First-principles data

- crednerite CuMnO2: PBEsol computed smallest direct gap 0.70 eV